Calculated properties

Ca3 Cu1 N2 O1 [P4/mmm] | PBEsol (remark: without LO-TO splitting) | maximum zone-center phonon frequency (no LO-TO splitting): 687 cm⁻¹
Ag1 Ca1 Si2 Zn1 [I-4m2], neutral silver interstitial, 25 atoms per supercell | r2SCAN-L | DOS near E_F (about ±0.4 eV): 0.176 states/eV per atom
Mg1 Sc3 Zn1, thin film exposing the (010) face, ~10 Å thick ({001} of the parent tetragonal lattice), outermost Sc replaced by Lu | r²SCAN | electron work function: 3.38 eV
Sc2Ir3Zn [P-3m1], (11-20) surface, 13.3 Å film | HSE06 | calculated bandgap: 0.00 eV
Fe1 Si2 [P4/mmm], beryllium replacing silicon, sublattice concentration 1/16 | PBEsol | substitutional energy: 0.28 eV
Ca1 F6 Mn1 [Fm-3m], (001) slab, d_slab = 12.1 Å | PBEsol | IP: 7.84 eV
Ca2Ag3AlSn4 [P-4m2], neutral Ca vacancy, 30-atom cell | r2SCAN+rVV10 | DOS near E_F (about ±0.4 eV): 0.264 states/eV per atom
Ag1 Zr2 [I4/mmm], gold replacing silver, sublattice concentration 1/9 | MACE-MPA-0 (machine-learned potential) | substitutional energy: -0.95 eV
VCrMnGe [F-43m], (110) surface, 6.1 Å film | PBEsol (remark: doubtful) | electron work function: 4.71 eV
F6 Pd1 Zn1 [R-3], (11-20) slab, d_slab = 12.5 Å | TASK | IP: 8.89 eV
Mn3 Ti2 V6 Zr1 [Immm] | r²SCAN | mean nearest-neighbour (NN) distance of zirconium for a coordination number of 14: 2.827 Å
Ca1 La1 O4 [Cm], (010) slab, d_slab = 4.0 Å | PBEsol | E_surf: 0.77 J m-2